1. LiYF4 [I41/a]: B3LYP bulk modulus B_0 83 GPa [measured: bulk modulus 81 GPa]
2. CsSbSe₂ [P2₁/c, monoclinic]: r2SCANh computed E_gap 2.1 eV